When phosphorus-site silicon in GaAl3P4 (gallium aluminum phosphide) (P-43m) is calculated with r2SCAN, against HSE06's band edges, the donor level below the CBM is 2.04 eV, the ionisation energy of the defect's deepest level with respect to the closer band edge is 0.76 eV, the acceptor ionization energy ΔE_A from the valence band edge is 0.76 eV, the classical barrier for nonradiative carrier capture is 1.48 eV and the E_peak of the acceptor emission is 1.28 eV.

We ran HSE06 with spin-orbit coupling on Ca2Ge7O16 (P-4b2) and found that its E_g,dir − E_g (HSE06+SOC) is 0.03 eV and its decrease in the HSE06 bandgap on including SOC is 0.00 eV.